We ran transition-state theory on rev-vdW-DF2//r²SCAN+rVV10 on the reaction O-[C3H9Si]* + AlCl3 → O-AlCl2* + [C3H9Si]Cl at a full inhibitor layer of (dimethylamino)trimethylsilane (bound by SiMe3(NMe2) + H* → SiC3H9* + C2H7N; 0.7 per nm²) on methylated amorphous SiO₂ with 2.8 × 10¹⁴ Si-CH₃/cm² and 1.4 × 10¹⁴ OH/cm² (SiOCH model) (1.45 nm² surface unit cell, gas-phase pressure of 10 Pa) (remark: not checked against measurements; one patch of a glass that a learned potential made; the slab may have a lower form; with estimated vibrations) and found that its lg(r_net / s⁻¹) per site, competing pathways excluded, T = 150 °C is -4.3, its lg(r_net / s⁻¹) per site, competing pathways excluded, T = 250 °C is -3.7 and its lg(r_net / s⁻¹) per site, competing pathways excluded, T = 350 °C is -3.2. When the reaction Ru(dmbd)(CO)3 → C9H9O3Ru* + H* (by C-H scission; Ru(dmbd)(CO)3 = tricarbonyl(2,3-dimethylbutadiene)ruthenium) at a full inhibitor layer of acetylacetone (enol) (bound by Hacac → C5H7O2* + ½ H2; 2.5 per nm²), less one molecule per cell, on pristine Ru(0001) (1.57 nm² surface unit cell, gas-phase pressure of 10 Pa) is calculated with transition-state theory on optB88-vdW//r²SCAN+rVV10 (remark: not checked against measurements; assumes that the H is carried off; the inhibitors move aside, over an unknown barrier; with estimated vibrations), the lg(r_net / s⁻¹) per site, competing pathways excluded, T = 150 °C is 2.9, the lg(r_net / s⁻¹) per site, competing pathways excluded, T = 250 °C is 1.8 and the lg(r_net / s⁻¹) per site, competing pathways excluded, T = 350 °C is 1.1. We ran transition-state theory on optB88-vdW//r²SCAN+rVV10 on the reaction NH2* + ethanedithiol → C2H5S2* + NH3 (ethanedithiol = 1,2-ethanedithiol) on amorphous Si3N4 with 4.3 NH2 and 4.3 NH per nm² (1.16 nm² cell, gas at 10 Pa) (remark: r2SCAN+rVV10 missed its lab check on sticking probabilities; a higher saddle may lie on the way; its edge-sharing tetrahedra may be unusually reactive; one patch of a glass that a learned potential made; the saddle covers only part of the step; the slab has a lower form) and found that its lg(r_net / s⁻¹) per site, competing pathways excluded, T = 150 °C is -3.2, its lg(r_net / s⁻¹) per site, competing pathways excluded, T = 250 °C is -2.9, its lg(r_net / s⁻¹) per site, competing pathways excluded, T = 350 °C is -2.6 and its lg(r_net / s⁻¹) per site, competing pathways excluded, T = 450 °C is -2.4. We ran transition-state theory on optB88-vdW//r²SCAN+rVV10 on the reaction C4H9* + NH3 → C4H10 + NH2* at a full inhibitor layer of butanethiol (bound by BuSH → C4H9* + S* + ½ H2; 2.7 per nm²) on pristine W(110) (1.48 nm² surface unit cell, gas-phase pressure of 10 Pa) (remark: r2SCAN+rVV10 missed its lab check on layers' densities and losses; includes a rearrangement of the surface; the loss may only thin the layer) and found that its lg(r_net / s⁻¹) per site, competing pathways excluded, T = 150 °C is -4.5, its lg(r_net / s⁻¹) per site, competing pathways excluded, T = 250 °C is -3.3, its lg(r_net / s⁻¹) per site, competing pathways excluded, T = 350 °C is -2.5 and its lg(r_net / s⁻¹) per site, competing pathways excluded, T = 450 °C is -1.9.